Calculated properties

When the (010) surface of Hg2Zn3Te5 (Cm) (8.8 Å film) is calculated with HSE06, the E_surf is 0.19 J m-2. When PtSiS (100) (Pca21) (11.5 Å film) is calculated with PBEsol (remark: doubtful: the k-points may have missed a band edge, or a crossing of bands), the electron affinity χ is 4.83 eV.